DFT (LDA) predicts that Rb2NaBiCl6 in P4/mmm (+1% biaxial strain in the (001) plane) has an E_strain of 1.381 meV/atom and a mean in-plane normal stress in the tension-positive convention of 0.712 GPa.

PW91 gives hexagonal CsLaTi₂S₆ in P6̄m2 (under 3 GPa) an electronic density of states near the Fermi level (within about 0.2 eV) of 0.279 states/eV per atom.

r²SCAN+D3(BJ) gives Se in P3121 (+0.5% uniaxial strain along [0001]) (remark: doubtful: it relaxed to a cell whose proportions differ from the given one's by over 8%) a direction-averaged hole mass mh (harmonic mean) of 0.383 m_e, an E_strain of 0.132 meV/atom and a stress along the uniaxial loading direction (positive for tension) of 0.311 GPa. Experimentally, unstrained Se (trigonal, P3121) has a hole mass of 1.4 m_e (density-of-states).

DFT (PBE) gives monoclinic HfTiGeSi₃ in C2 (-1.2% (001) biaxial strain) a unit cell dimension a of 4.929 Å, a lattice parameter b of 8.453 Å, a c lattice constant of 5.071 Å, a crystallographic density Dx of 6.889 g cm⁻³, an average distance from each atom to its closest neighbor of 2.619 Å and a minimum first-shell distance around Ge of 2.610 Å.